Computed values

TaMoS<sub>4</sub> [P-6m2, #187], neutral v<sub>Mo</sub> center, 24-site supercell, all Δμ = 0 relative to the elemental phases by PET-OMat-S (machine-learned potential) (remark: doubtful: it includes the strain energy of another functional's geometry) → defect formation enthalpy ΔH<sub>f</sub> 6.41 eV
MgGeO3 [C2/m], (001) surface, 17.2 Å film by r2SCAN (remark: doubtful: it includes the strain energy of another functional's geometry) → surface energy γ 1.46 J/m2
TaMo [Pm-3m] by EAM (force field) → bulk elastic modulus 218 GPa
ordered Ge<sub>1.5</sub>Si<sub>1.5</sub>N<sub>4</sub> [Pm, #6], neutral v<sub>N</sub> center (site 4 of 8), 28-site supercell, all Δμ = 0 relative to the elemental phases by MACE-MPA-0 (machine-learned potential) → defect formation enthalpy ΔH<sub>f</sub> 4.69 eV
L12 Fe3Ni [Pm-3m], (111) surface, 6.0 Å film by vdW-DF → electron work function 4.77 eV
CdHgSSe (11-20) surface [P3m1, #156], 8.4 Å thin film by PBE (remark: doubtful: it includes the strain energy of another functional's geometry) → surface energy γ 0.16 J/m2
In2AlP2Sb [Imm2], Ge substituting for Sb, 1 in 5 by PBEsol → unit-cell parameter a 4.084 Å, b-axis lattice constant 4.225 Å, c 18.10 Å, avg. dopant–NN distance (4 neighbors) 2.531 Å, relative variation of the volume per atom -1.523 %
FeNi<sub>2</sub> [I4/mmm, #139] by EAM (force field) → Hill-averaged shear modulus G<sub>H</sub> 140.1 GPa, Young's modulus (Voigt–Reuss–Hill average) 359.7 GPa, elastic tensor component C<sub>11</sub> 447.4 GPa, elastic tensor component C<sub>12</sub> 106.0 GPa, elastic tensor component C<sub>13</sub> 257.3 GPa, elastic tensor component C<sub>33</sub> 393.6 GPa